Simulation summary

Task: estimate the r2SCAN+SOC result for MnTa2Se5 (Cmcm).
Answer: Mn orbital magnetic moment (spin quantization axis along b) 0.059 μ_B, Ta orbital magnetic moment (spin quantization axis along b) -0.055 μ_B, μ_orb of Mn (spins ∥ a) 0.049 μ_B and μ_orb of Ta (spins ∥ a) -0.059 μ_B

Task: estimate the r2SCAN with HSE06 band edges result for the point defect Mg_In in ZnInGaO₄ (indium gallium zinc oxide) (Cmcm) (in the growth that favours it most) (remark: further charges may be stable).
Answer: formation energy in the 0 charge state with the Fermi level at the valence band maximum 1.38 eV